crystal, case, method, remark, result
"the aqueous conversion of [MoOF(OH)3(H2O)]⁻ (distorted octahedral, doublet) to [MoOF(OH)3]⁻ (square pyramidal, doublet)", balanced by liquid water, PBE0-D3(BJ)/SMD//B3LYP-D4 with no outer waters, not checked against measurements, standard Gibbs free energy change at 25 °C -21.0 kJ mol⁻¹
SiClN(CH₃)₂ on Si-terminated HfSi(210) (b < c < a setting), -, rev-vdW-DF2, -, q_ads (Bader) -0.45 e; work function change upon adsorption at one adsorbate per 1.07 nm² -0.14 eV; maximum harmonic vibrational wavenumber of the adsorbate 3018 1/cm